DFT-HSE06 predicts that a single O vacancy in the near-interface region of an amorphous SiO₂/(2̄01)-oriented β-Ga₂O₃ structure (0.9 Å from interface 2 on the β-Ga₂O₃ side, 3-fold Ga-coordinated site) (remark: one site in one model; a metastable level; this method missed its lab check) has an ε(+1/0) above the β-Ga₂O₃ valence band maximum of 1.92 eV, a transition level below conduction band of β-Ga2O3 (+1/0) of 2.28 eV, a (+1/0) charge transition level above the VBM of amorphous SiO₂ of 2.28 eV and an EC − Et (+1/0, a-SiO₂) of 5.19 eV.